Computed values

SrTl2As2 [C2/m] was studied in LDA, where its N(E) within ~0.4 eV of EF equals 0.137 states/eV per atom.